First-principles data

Q: What does DFT-PBEsol give for C1 Li6 Se1 (P-6m2) (at p = 12 GPa)?
A: The mean density of states in a window of roughly ±0.2 eV centred on E_F is 0.106 states/eV per atom.